Computed values

vaesite (NiS2), (001)-oriented surface, film thickness 8.3 Å
functional: PBEsol
surface energy: 0.4 J/m2

Hg2CdSeTe2 [P3m1, no. 156], (11-20)-oriented surface, film thickness 6.9 Å
functional: r²SCAN
surface energy: 0.2 J/m2